DFT results

Formula; Space group; Case; Method; Remark; Result; expt.
Hf2TiTe6; P-3m1, no. 164; -; r2SCAN+D3(BJ)-ATM; -; density of electronic states g(E) within roughly 0.2 eV on either side of the Fermi level 0.288 states/eV per atom; -
HfPdIn2; P4/mmm, no. 123; -; PBEsol+SOC; -; "density of electronic states g(E) within roughly 0.2 eV on either side of the Fermi level 0.388 states/eV per atom; mean Fermi velocity ⟨vF⟩ 6.032 10⁵ m/s"; -
W2SiGe3; Amm2, no. 38; -; SCAN; -; density of electronic states g(E) within roughly 0.2 eV on either side of the Fermi level 0.138 states/eV per atom; -
MoCo2B2; I4/mmm, no. 139; -; r2SCAN; -; "density of electronic states g(E) within roughly 0.2 eV on either side of the Fermi level 0.595 states/eV per atom; direction-averaged Drude plasma frequency 5.199 eV; intraband plasma energy for polarisation parallel to the basal plane 4.223 eV; intraband plasma frequency ωp (E ∥ c) 6.741 eV; directionally averaged resistivity–mean free path product 7.964 10⁻¹⁶ Ω m²; ρ0λ within the basal plane 11.48 10⁻¹⁶ Ω m²"; -
1T-TaS2; -; -; r2SCAN; -; "density of electronic states g(E) within roughly 0.2 eV on either side of the Fermi level 0.543 states/eV per atom; mean Fermi velocity ⟨vF⟩ 4.930 10⁵ m/s"; -
Sc2ZrCu3; P4/mmm; -; LDA; -; density of electronic states g(E) within roughly 0.2 eV on either side of the Fermi level 0.923 states/eV per atom; -
BaRuAs; P4/nmm, no. 129; (001) in-plane biaxial strain of +2%, no out-of-plane cell relaxation; WC; doubtful: it relaxed to a cell whose proportions differ from the given one's by over 8%; "density of electronic states g(E) within roughly 0.2 eV on either side of the Fermi level 0.740 states/eV per atom; strain energy 10.18 meV/atom; mean in-plane normal stress in the tension-positive convention 2.941 GPa"; -
Ta5W; Cmmm, no. 65; -; LAK; -; density of electronic states g(E) within roughly 0.2 eV on either side of the Fermi level 1.006 states/eV per atom; -
TiNb5; Cmmm; at 7.5 GPa; r2SCAN+SOC; -; density of electronic states g(E) within roughly 0.2 eV on either side of the Fermi level 1.415 states/eV per atom; -
La2Pd2PBiO2; P4mm, no. 99; at a pressure of 10 GPa; LDA; -; density of electronic states g(E) within roughly 0.2 eV on either side of the Fermi level 0.430 states/eV per atom; -
ScAgZnAl; F-43m, no. 216; -; PBEsol; -; "density of electronic states g(E) within roughly 0.2 eV on either side of the Fermi level 0.302 states/eV per atom; mean Fermi velocity ⟨vF⟩ 7.932 10⁵ m/s"; -
Zr2TiN; P63/mmc, no. 194; -; r2SCAN+D3(BJ)-ATM; -; density of electronic states g(E) within roughly 0.2 eV on either side of the Fermi level 0.761 states/eV per atom; -
EuAgSeF; P4/nmm, no. 129; ε_[110] = +2%, uniaxial; r2SCAN+SOC; -; "density of electronic states g(E) within roughly 0.2 eV on either side of the Fermi level 1.307 states/eV per atom; largest on-site spin moment 6.517 μB; highest atom-resolved orbital moment mL in absolute value 0.174 μB"; -
Ta2GaC MAX phase; P63/mmc, no. 194; ε_[1-100] = +1.2%, uniaxial; WC; -; density of electronic states g(E) within roughly 0.2 eV on either side of the Fermi level 0.391 states/eV per atom; -
ZrTiAg; P4/nmm, no. 129; -; HSE06; -; "density of electronic states g(E) within roughly 0.2 eV on either side of the Fermi level 0.425 states/eV per atom; Hill-averaged shear modulus GH 48.30 GPa; E_Hill 126.4 GPa; C11 180.1 GPa; C12 56.32 GPa; C13 94.21 GPa"; -
Ti3In2Al; P4/mmm; -; rev-vdW-DF2; -; density of electronic states g(E) within roughly 0.2 eV on either side of the Fermi level 0.953 states/eV per atom; -
MgZnGa; I4mm, no. 107; -; SCAN; -; "density of electronic states g(E) within roughly 0.2 eV on either side of the Fermi level 0.313 states/eV per atom; mean Fermi velocity ⟨vF⟩ 13.28 10⁵ m/s"; -
LaScNi2Sn2; P-3m1; +0.75% shear strain between [11-20] and [0001]; HISS; -; "density of electronic states g(E) within roughly 0.2 eV on either side of the Fermi level 0.296 states/eV per atom; strain energy 0.180 meV/atom; tangential stress 0.377 GPa"; -
CaRhGa; P4/nmm; -; PBEsol; -; "density of electronic states g(E) within roughly 0.2 eV on either side of the Fermi level 0.323 states/eV per atom; Hill-averaged shear modulus GH 33.99 GPa; E_Hill 85.10 GPa; C11 116.0 GPa; C12 43.77 GPa; C13 33.40 GPa"; -
Hf3Al2B4; R32, no. 155; +1.6% strain along [1-100], no Poisson relaxation; HSE06; -; "density of electronic states g(E) within roughly 0.2 eV on either side of the Fermi level 0.113 states/eV per atom; strain energy 3.556 meV/atom; applied uniaxial stress (σ > 0 for tension) 5.686 GPa"; -
MnPd2Sn; Fm-3m; -; r2SCAN+rVV10; -; "density of electronic states g(E) within roughly 0.2 eV on either side of the Fermi level 0.373 states/eV per atom; mean Fermi velocity ⟨vF⟩ 8.411 10⁵ m/s; spin polarisation near the Fermi level -9.72 %; largest on-site spin moment 4.270 μB"; ordered moment = 4.2 μB (for Mn)
ZrNi4Ag; F-43m, no. 216; (001) in-plane biaxial strain of +2.4%, no out-of-plane cell relaxation; HSE06; -; density of electronic states g(E) within roughly 0.2 eV on either side of the Fermi level 0.412 states/eV per atom; -
FeCo4Mn; P6/mmm; -2.4% uniaxial strain along [0001]; OFR2; doubtful; "density of electronic states g(E) within roughly 0.2 eV on either side of the Fermi level 0.947 states/eV per atom; spin polarisation near the Fermi level -37.82 %; largest on-site spin moment 3.092 μB"; -
SrAu2; Fd-3m, no. 227; -; optB86b-vdW; -; density of electronic states g(E) within roughly 0.2 eV on either side of the Fermi level 0.673 states/eV per atom; -